Computed values

| Crystal | Symmetry | Functional | Computed band gap [eV] |
|---|---|---|---|
| Rb3KH4 | Pm-3m | DFT (LDA) | 2.1 |
| MoTiNb2 | C2/m, no. 12 | DFT-PBEsol | 0.0 |